Calculated properties

HSE06 at r²SCAN's lattice run on monoclinic hafnium zirconate (Pc, No. 7), H-C pair (H_i–C_O), polar o-phase, alternating Hf/Zr (001) layers, q = -3, 4-coordinate O site, defect point group C1 (remark: the structure may be metastable in r2SCAN) finished: hydrogen–zirconium bond distance in the defect center = 1.970 Å, ⟨d(C–Zr)⟩ over 2 Zr neighbors of the defect C = 2.104 Å